When Hg3ZnSTeSe2 (space group Amm2) is calculated with LDA, the formation energy is -0.27 eV per atom.
When orthorhombic Mg3Se2Te (space group Immm) is calculated with WC, the formation energy is -1.16 eV per atom.
We ran SCAN on monoclinic IrP2PdZr4 (space group Pm) (remark: doubtful: it includes the strain energy of another functional's geometry) and found that its formation energy is -1.21 eV per atom.
We ran PBEsol on rhombohedral IrNi3Si5V3 (space group R3m) and found that its formation energy is -0.33 eV per atom.
When rhombohedral La2NiO6V (space group R-3) is calculated with r2SCAN (remark: not the ground state), the formation energy is -3.04 eV per atom.
When tetragonal Ag9Zn (space group P4/m) is calculated with SevenNet-0 (machine-learned potential), the formation energy is -0.01 eV per atom.
We ran LDA on K4Cu2AsSb (space group Amm2) (remark: doubtful: it includes the strain energy of another functional's geometry) and found that its formation energy is -0.30 eV per atom.
We ran PBEsol on orthorhombic Au5FePdPt (space group Pmm2) (remark: not the ground state) and found that its formation energy is 0.06 eV per atom.
When orthorhombic As2Ca2Ge (space group Cmc21) is calculated with PET-OMat-S (machine-learned potential), the formation energy is -0.80 eV per atom.
We ran AM05 on orthorhombic AlB4Ga (space group Immm) and found that its formation energy is 0.14 eV per atom.
We ran LDA on hexagonal Ir3Ru7 (space group P-6m2) (remark: doubtful: it includes the strain energy of another functional's geometry) and found that its formation energy is -0.03 eV per atom.
We ran HSE06 on trigonal Ge4SiSn7 (space group P3m1) (remark: doubtful: it includes the strain energy of another functional's geometry) and found that its formation energy is 0.10 eV per atom.
We ran PBEsol on rhombohedral C5Ta2TiW2 (space group R3m) and found that its formation energy is -0.42 eV per atom.
We ran r2SCAN on orthorhombic Cs3H4LiPd2 (space group Amm2) and found that its formation energy is -0.22 eV per atom.
When cubic GeLi3 (space group Fm-3m) is calculated with RPA@PBEsol (remark: doubtful: it includes the strain energy of another functional's geometry), the formation energy is -0.33 eV per atom.
When monoclinic Al2Ga3N3P2 (space group Cm) is calculated with TPSS (remark: doubtful: it includes the strain energy of another functional's geometry), the formation energy is -0.55 eV per atom.
We ran optPBE-vdW on cubic Fe3Zn (space group Fm-3m) and found that its formation energy is 0.07 eV per atom.
We ran LAK on rhombohedral MgS3Se2Zn4 (space group R3m) (remark: doubtful: it includes the strain energy of another functional's geometry) and found that its formation energy is -1.14 eV per atom.
When monoclinic Al6As2BiN3 (space group Cm) is calculated with r2SCAN, the formation energy is -0.62 eV per atom.
When tetragonal tungsten dioxide (space group I41/amd) is calculated with LDA, the formation energy is -2.26 eV per atom. Measurements on WO2 (monoclinic, P21/c) find a formation enthalpy of -590 kJ/mol.
When hexagonal CaHHgP (space group P63mc) is calculated with MACE-MPA-0 (machine-learned potential), the formation energy is -0.45 eV per atom.
When TaNbCo2Al4 (space group P-4m2) is calculated with AM05, the formation energy is -0.22 eV per atom.
We ran r2SCAN on tetragonal Ca2In9Sc (space group I4/mmm) and found that its formation energy is -0.40 eV per atom.
When orthorhombic Ca4SSe3 (space group Cmmm) is calculated with PET-OMAD-S (machine-learned potential), the formation energy is -2.09 eV per atom.
When trigonal Pt3S2Se2Te2 (space group P3m1) is calculated with HSE06+D3(BJ) (remark: doubtful: it includes the strain energy of another functional's geometry), the formation energy is -0.42 eV per atom.
When orthorhombic AlNbO6Pb2 (space group Amm2) is calculated with PBEsol, the formation energy is -2.25 eV per atom.
We ran BLYP on rhombohedral AgMnTe2 (space group R3m) (remark: not the ground state; doubtful: it includes the strain energy of another functional's geometry) and found that its formation energy is 0.00 eV per atom.
When K2HgSiTe4 (space group P42/mcm) (P-42m order with 0% unlike pairs) is calculated with PBEsol, the formation energy is -0.46 eV per atom.
When hexagonal CuIn4Ni7 (space group P-6m2) is calculated with MACE-MPA-0 (machine-learned potential), the formation energy is -0.01 eV per atom.
We ran PBEsol+D3 on CdN4H8Cl2 (space group C2/m) (remark: doubtful: it includes the strain energy of another functional's geometry) and found that its formation energy is -0.60 eV per atom.
We ran PBEsol on K4Sn4As2BiSb (space group I4mm) and found that its formation energy is -0.23 eV per atom.
We ran r2SCAN on Li4CoSn2S7 (space group C2) and found that its formation energy is -0.99 eV per atom.